Calculated properties

We ran r2SCAN on VCu3Se3S in R3m, no. 160 (elements: metals) and found that its lowest energy change on exchanging the positions of two dissimilar atoms is 2.59 eV.
We ran r2SCAN on orthorhombic NiGe in Pnma (remark: another defect is cheaper) and found that its lowest energy change on exchanging the positions of two dissimilar atoms is 2.62 eV.
We ran r2SCAN on cadmium arsenide (CdAs) in Pbca, no. 61 and found that its lowest energy change on exchanging the positions of two dissimilar atoms is 2.25 eV.
When CuGeAsTe in Pca2_1, no. 29 (elements: metals) is calculated with r2SCAN, the lowest energy change on exchanging the positions of two dissimilar atoms is 0.75 eV.
We ran r2SCAN on sodium beryllium antimonide (NaBeSb) in P6_3/mmc, no. 194 (remark: another defect is cheaper) and found that its lowest energy change on exchanging the positions of two dissimilar atoms is 2.70 eV.
We ran r2SCAN+rVV10 on Sc2SiTe in R-3m and found that its lowest energy change on exchanging the positions of two dissimilar atoms is 0.71 eV.
When In2SbSe in P4/mmm, no. 123 is calculated with r2SCAN+rVV10, the lowest energy change on exchanging the positions of two dissimilar atoms is 1.02 eV.
We ran r2SCAN on erbium zinc germanide (Er2ZnGe3) in Pnma, no. 62 and found that its lowest energy change on exchanging the positions of two dissimilar atoms is 0.46 eV.
When KGe3As3 in Pnma, no. 62 (elements: metals) is calculated with r2SCAN+rVV10, the lowest energy change on exchanging the positions of two dissimilar atoms is 0.30 eV.
We ran r2SCAN on lithium lanthanum oxide (LiLaO2) in P2_1/c, no. 14 and found that its lowest energy change on exchanging the positions of two dissimilar atoms is 1.96 eV.
We ran r2SCAN on intermetallic Ni7Sn in P-6m2, no. 187 and found that its lowest energy change on exchanging the positions of two dissimilar atoms is -0.32 eV.
We ran r2SCAN on intermetallic Sr2Pb in Pnma, no. 62 (elements: metals) (remark: another defect is cheaper) and found that its lowest energy change on exchanging the positions of two dissimilar atoms is 3.89 eV.
We ran r2SCAN on intermetallic NiCuAl in P3m1, no. 156 (elements: metals) and found that its lowest energy change on exchanging the positions of two dissimilar atoms is -0.06 eV.
We ran HSE06 on MgCdSn2P4 in I-4 and found that its lowest energy change on exchanging the positions of two dissimilar atoms is 0.01 eV.
When intermetallic Zr2VAl3 in R-3m, no. 166 is calculated with r2SCAN, the lowest energy change on exchanging the positions of two dissimilar atoms is 1.04 eV.
We ran r2SCAN on scandium nickel silicide (Sc3NiSi2) in Pnma, no. 62 and found that its lowest energy change on exchanging the positions of two dissimilar atoms is 1.35 eV.
When lithium tantalum oxide (LiTa3O8) in P2_1/c, no. 14 is calculated with HSE06, the lowest energy change on exchanging the positions of two dissimilar atoms is 1.86 eV.
When beta-AgMgSb in P4/nmm, no. 129 is calculated with r2SCAN, the lowest energy change on exchanging the positions of two dissimilar atoms is 0.35 eV.
We ran r2SCAN on intermetallic Mn3Pt7 in C2/m, no. 12 and found that its lowest energy change on exchanging the positions of two dissimilar atoms is 0.33 eV.
When intermetallic Sc4Mg3Cu in P4/mmm, no. 123 is calculated with r2SCAN, the lowest energy change on exchanging the positions of two dissimilar atoms is 0.42 eV.
When intermetallic Fe2RhPt4Cu in P4mm, no. 99 is calculated with r2SCAN, the lowest energy change on exchanging the positions of two dissimilar atoms is -0.55 eV.
When hafnium aluminum carbide (Hf3Al4C6) in R-3m, no. 166 is calculated with r2SCAN, the lowest energy change on exchanging the positions of two dissimilar atoms is 2.89 eV.
We ran HSE06 on wurtz-kesterite ZnCu2SiSe4 and found that its lowest energy change on exchanging the positions of two dissimilar atoms is 0.25 eV.
When rocksalt InAs is calculated with r2SCAN, the lowest energy change on exchanging the positions of two dissimilar atoms is 0.74 eV.
We ran r2SCAN on GaAlSb2 in P-4m2 (elements: metals) and found that its lowest energy change on exchanging the positions of two dissimilar atoms is -0.01 eV.
When strontium magnesium antimonide (SrMg2Sb2) in P-3m1, no. 164 is calculated with r2SCAN (remark: another defect is cheaper), the lowest energy change on exchanging the positions of two dissimilar atoms is 2.44 eV.
We ran r2SCAN on intermetallic NiIr2 in Immm, no. 71 and found that its lowest energy change on exchanging the positions of two dissimilar atoms is 0.56 eV.
When silver cadmium indium selenide (AgCd2InSe4) in I-42m, no. 121 is calculated with r2SCAN, the lowest energy change on exchanging the positions of two dissimilar atoms is 0.24 eV.
When Ni5B3 in I4/mcm is calculated with r2SCAN (remark: another defect is cheaper), the lowest energy change on exchanging the positions of two dissimilar atoms is 2.32 eV.
When CaGeN in R-3m, no. 166 (elements: metals) is calculated with r2SCAN, the lowest energy change on exchanging the positions of two dissimilar atoms is 4.26 eV.
When SnCdCu2Te3Se in Cm, no. 8 is calculated with r2SCAN, the lowest energy change on exchanging the positions of two dissimilar atoms is 0.18 eV.
When TlTaSe3 in Pnma is calculated with r2SCAN+rVV10, the lowest energy change on exchanging the positions of two dissimilar atoms is 2.53 eV.